Calculated properties

aqueous half-reaction [WOF(OH)3]⁻ + H2O + e⁻ ⇌ [WF(OH)5]²⁻ by ωB97M-V/SMD//B3LYP-D4 with no outer waters and a literature proton hydration energy (remark: this method missed its lab check; the method's mean absolute error on like measurements is 0.49 V) → standard-state reduction potential referenced to SHE -1.77 V
the aqueous half-reaction [GeF(OH)4]⁻ + 2 H⁺ + 2 e⁻ ⇌ [GeF(OH)2]⁻ + 2 H2O by PBE0-D3(BJ)/SMD//B3LYP-D4 with 12 explicit outer waters (remark: the method's mean absolute error on like measurements is 0.19 V) → standard-state reduction potential referenced to SHE -0.11 V
aqueous half-reaction [TiOF2(OH)2]²⁻ + H2O + H⁺ + e⁻ ⇌ [TiF2(OH)3(H2O)]²⁻ by LC-ωPBE-D3(BJ)/SMD//B3LYP-D4 with no outer waters (remark: the same calculation in ωB97M-V/SMD missed its lab check; the method's mean absolute error on like measurements is 0.44 V) → standard-state reduction potential referenced to SHE -0.78 V
single-electron reduction of the [MoOF(OH)3(H2O)]⁻ anion to the [MoF(OH)5]²⁻ dianion in aqueous solution by ωB97M-V/C-PCM//B3LYP-D4 with no outer waters and a literature proton hydration energy (remark: the same calculation in ωB97M-V/SMD missed its lab check) → standard-state reduction potential referenced to SHE -1.36 V
one-electron reduction of [VOF2(H2O)3] to [VF2(OH)(H2O)3] in water with uptake of one H⁺ by PBE0-D3(BJ)/SMD//B3LYP-D4 with 12 explicit outer waters (remark: the method's mean absolute error on like measurements is 0.19 V) → standard-state reduction potential referenced to SHE 0.55 V
aqueous half-reaction [Ru(C6H5O7)(H2O)3] + e⁻ ⇌ [Ru(C6H5O7)(H2O)3]⁻, ligand, in any protonation state: citrate by r2SCAN-D4/SMD//B3LYP-D4 with 12 explicit outer waters (remark: the method's mean absolute error on like measurements is 0.30 V; a structure keeps a stray imaginary mode) → standard-state reduction potential referenced to SHE -0.66 V
aqueous half-reaction [WOF(OH)2(H2O)2] + e⁻ ⇌ [WF(OH)4(H2O)]⁻ by r2SCAN-D4/SMD//B3LYP-D4 with no outer waters and a literature proton hydration energy (remark: the same calculation in ωB97M-V/SMD missed its lab check; the method's mean absolute error on like measurements is 0.26 V) → standard-state reduction potential referenced to SHE -1.54 V
aqueous half-reaction [Cu(C6H8N3O2)(H2O)4]⁺ + e⁻ → [Cu(C6H8N3O2)(H2O)] + 3 H2O, ligand, in any protonation state: L-histidinate by PBE0-D3(BJ)/SMD//B3LYP-D4 with no outer waters and a literature proton hydration energy (remark: the same calculation in ωB97M-V/SMD missed its lab check; the method's mean absolute error on like measurements is 0.38 V) → standard-state reduction potential referenced to SHE 0.12 V
aqueous half-reaction [As(HPO4)(OH)4]⁻ + 2 e⁻ ⇌ [AsO(PO4)(OH)]³⁻ + 2 H2O, ligand, in any protonation state: phosphate by PBE0-D3(BJ)/SMD//B3LYP-D4 with 12 explicit outer waters (remark: the method's mean absolute error on like measurements is 0.19 V) → standard-state reduction potential referenced to SHE 0.18 V
the aqueous half-reaction [VO2F(OH)]⁻ + H2O + e⁻ ⇌ [VOF(OH)3]²⁻ by PBE0-D3(BJ)/SMD//B3LYP-D4 with no outer waters and a literature proton hydration energy (remark: the same calculation in ωB97M-V/SMD missed its lab check; the method's mean absolute error on like measurements is 0.38 V) → standard-state reduction potential referenced to SHE -0.58 V
aqueous half-reaction [Cu(C2H3O2)3(H2O)2]⁻ + e⁻ ⇌ [Cu(C2H3O2)3]²⁻ + 2 H2O, ligand, in any protonation state: acetate by r2SCAN-D4/SMD//B3LYP-D4 with 12 explicit outer waters (remark: the method's mean absolute error on like measurements is 0.30 V) → standard-state reduction potential referenced to SHE -0.18 V
aqueous half-reaction [GeF(OH)3(H2O)] + 2 H⁺ + 2 e⁻ ⇌ [GeF(OH)(H2O)2] + H2O by ωB97M-V/C-PCM//B3LYP-D4 with no outer waters (remark: the same calculation in ωB97M-V/SMD missed its lab check) → standard-state reduction potential referenced to SHE -0.21 V
aqueous [WOF(OH)3]⁻ + H2O + H⁺ + e⁻ → [WF(OH)4(H2O)]⁻ by PBE0-D3(BJ)/SMD//B3LYP-D4 with 12 explicit outer waters (remark: the method's mean absolute error on like measurements is 0.19 V) → standard-state reduction potential referenced to SHE -1.01 V
aqueous half-reaction [Cu(C3H6NO2)(H2O)4]⁺ + e⁻ → [Cu(C3H6NO2)(H2O)] + 3 H2O, ligand, in any protonation state: β-alaninate by LC-ωPBE-D3(BJ)/SMD//B3LYP-D4 with no outer waters and a literature proton hydration energy (remark: the same calculation in ωB97M-V/SMD missed its lab check; the method's mean absolute error on like measurements is 0.44 V) → standard-state reduction potential referenced to SHE 0.35 V
aqueous half-reaction [VOF3(HF)(H2O)] + e⁻ ⇌ [VF4(OH)(H2O)]⁻ by r2SCAN-D4/SMD//B3LYP-D4 with no outer waters and a literature proton hydration energy (remark: the same calculation in ωB97M-V/SMD missed its lab check; the method's mean absolute error on like measurements is 0.26 V) → standard-state reduction potential referenced to SHE 0.70 V
aqueous reduction [PtCl(OH)3(H2O)2] + 2 e⁻ → [PtCl(OH)3]²⁻ + 2 H2O by PBE0-D3(BJ)/SMD//B3LYP-D4 with no outer waters and a literature proton hydration energy (remark: the same calculation in ωB97M-V/SMD missed its lab check; the method's mean absolute error on like measurements is 0.38 V) → standard-state reduction potential referenced to SHE 0.47 V